crystal	symmetry	system	method	remark	result
Au2Pd	C2/m	under uniaxial strain of -3.6% in the [010] direction, other dimensions fixed	PBEsol	doubtful	strain energy 15.21 meV atom⁻¹
theta-Al2O3	-	+3.38% shear deformation between [100] and [010]	PET-OMAD-S (machine-learned potential)	-	strain energy 4.086 meV atom⁻¹; shearing stress (τ) 4.176 GPa
BaCa5O6	C2/m	+3% biaxial strain in the (001) plane	rigid-ion Morse (force field)	-	strain energy 11.73 meV atom⁻¹; average in-plane stress (tensile positive) 4.123 GPa
B6Sr	Pm-3m	under uniaxial strain of -2.25% in the [110] direction, other dimensions fixed	r2SCAN+D3(BJ)	-	strain energy 5.471 meV atom⁻¹; uniaxial normal stress (compression negative) -7.286 GPa
Fe4GaTi3	P4/mmm	+3% (001) biaxial strain	TM	-	strain energy 27.29 meV atom⁻¹; average in-plane stress (tensile positive) 11.88 GPa
As2Ba3In2P2	Cm	+0.75% (001) biaxial strain	SOGGA	-	strain energy 0.657 meV atom⁻¹; average in-plane stress (tensile positive) 0.552 GPa
pyrite N2Pt	-	+0.5% strain applied along the [001] axis	PBEsol	-	strain energy 0.534 meV atom⁻¹; uniaxial normal stress (compression negative) 3.690 GPa
2H-CuO2Sc	-	-0.75% strain applied along the [0001] axis	PBEsol	-	strain energy 0.703 meV atom⁻¹; uniaxial normal stress (compression negative) -2.304 GPa
high quartz (O2Si)	-	under uniaxial strain of +2.4% in the [0001] direction, other dimensions fixed	PBEsol	-	strain energy 4.868 meV atom⁻¹; uniaxial normal stress (compression negative) 4.603 GPa
CdCsLaTe3	Cmcm	under uniaxial strain of +1.5% in the [100] direction, other dimensions fixed	PET-OMat-S (machine-learned potential)	-	strain energy 1.137 meV atom⁻¹; uniaxial normal stress (compression negative) 0.567 GPa
Mo2W3	Fmmm	+1.5% strain applied along the [001] axis	SevenNet-l3i5 (machine-learned potential)	-	strain energy 2.262 meV atom⁻¹; uniaxial normal stress (compression negative) 3.026 GPa
CSi	P3m1	-1% (11-20) biaxial strain	MEAM (force field)	-	strain energy 3.132 meV atom⁻¹; average in-plane stress (tensile positive) -4.875 GPa
Co8Fe	I4/mmm	+1% strain applied along the [100] axis	EAM (force field)	-	strain energy 0.390 meV atom⁻¹; uniaxial normal stress (compression negative) 1.343 GPa
Cd3Hg2S5	Imm2	-0.75% (001) biaxial strain	PBEsol	-	strain energy 0.486 meV atom⁻¹; average in-plane stress (tensile positive) -0.349 GPa
Ge2HfO8Ti	I-4	-1.6% (001) biaxial strain	WC	-	strain energy 8.269 meV atom⁻¹; average in-plane stress (tensile positive) -8.375 GPa
AgCo4	I4/m	+1.5% (001) biaxial strain	EAM (force field)	-	strain energy 1.188 meV atom⁻¹; average in-plane stress (tensile positive) 0.921 GPa